DFT results

Al3PSb2 (No. 44) was studied in PBEsol, where its compression modulus equals 62 GPa.
Within PBE+SOC, BaSe (barium selenide) (No. 225) (constrained to the BaS lattice) is found to have a compression modulus of 57 GPa. When unstrained BaSe (Fm-3m) is measured, the bulk modulus is 41.5 GPa.
Ta2CSi (No. 166) was studied in PET-OMat-S (machine-learned potential), where its compression modulus equals 197 GPa.
Within PBEsol, TaSiC2 (No. 160) (constrained to the TiSiC2 lattice) is found to have a compression modulus of 252 GPa.
Within PET-OMat-S (machine-learned potential), KRuMnAs2 (I-4m2) is found to have a compression modulus of 40 GPa.
L10 NiFe was studied in MEAM (force field), where its compression modulus equals 180 GPa.
Within PBE, Cu2ScGaO4 (No. 164) is found to have a compression modulus of 140 GPa.
Al (aluminum) was studied in PET-OMat-S (machine-learned potential), where its compression modulus equals 76 GPa. Measurements on Al (Fm-3m) find a bulk modulus of 76 GPa (fcc).
Within PET-OMat-S (machine-learned potential), RbCl (Fm-3m) (on the lattice of KCl) is found to have a compression modulus of 29 GPa. Experiment gives unstrained RbCl (rock salt, Fm-3m) a bulk modulus of 16.2 GPa (single crystal, 295 K, adiabatic, ultrasonic pulse).
Within optB88-vdW, NbMo2 (No. 139) is found to have a compression modulus of 234 GPa.
K2BrI (No. 123) was studied in LDA, where its compression modulus equals 24 GPa.
Within SevenNet-0 (machine-learned potential), Cs2LiGaCl6 (No. 225) is found to have a compression modulus of 22 GPa.
Within MACE-MPA-0 (machine-learned potential), Sr2AlNbO6 (P4/mmm) is found to have a compression modulus of 158 GPa.
Within rigid-ion Morse (force field), normal spinel Mg2SnO4 (Fd-3m) is found to have a compression modulus of 148 GPa.
Within PET-OMat-S (machine-learned potential), Ga5NP3As (Imm2) is found to have a compression modulus of 82 GPa.
Within r²SCAN, YZn (R-3m) is found to have a compression modulus of 55 GPa. In experiments on YZn (Pm-3m), the bulk modulus is 62 GPa.